{"compound": "GaAlO3", "space_group": "R3c", "system": "Pb substituting for Ga, 1 in 8", "method": "revPBE", "net spin moment of the cell [μB]": 0.926, "largest spin moment on one atom [μB]": 0.216}